Simulation summary

HSE06 gives the (Sn_Ga–N_O) defect complex in beta-Ga₂O₃ (charge +1, spin 1/2, on the Ga site with 6 O at a mean 2.00 Å and the O site with 3 Ga at a mean 1.87 Å, about Cs symmetry, nucleus: Ga with 6 O at 1.93 to 2.09 Å, 3.42 Å from the atom with the most spin) (remark: the isotropic part lacks core polarization) a principal ⁶⁹Ga hyperfine value (smallest in size) of -4.60 MHz, a principal ⁶⁹Ga hyperfine value (middle in size) of -5.74 MHz and a principal ⁶⁹Ga hyperfine value (largest in size) of -5.75 MHz.
HSE06 predicts that the (Si_Ga–Mn_Ga) defect complex in GaN (charge 0, spin 5/2, about Cs symmetry, nucleus: Ga with 4 N at 1.90 to 1.96 Å, 3.19 Å from the atom with the most spin, mean of 2 alike) (remark: the isotropic part lacks core polarization) has a principal ⁶⁹Ga hyperfine value (smallest in size) of 7.59 MHz, a principal ⁶⁹Ga hyperfine value (middle in size) of 8.41 MHz and a principal ⁶⁹Ga hyperfine value (largest in size) of 9.78 MHz.